{"compound": "defect chalcopyrite HgGa2Se4", "space_group": "#82", "method": "r2SCAN", "net magnetic moment μ [μ_B/atom]": 0.0}
{"compound": "SrCa2SnS4", "space_group": "#166", "method": "r2SCAN", "ΔEf [eV per atom]": -1.9}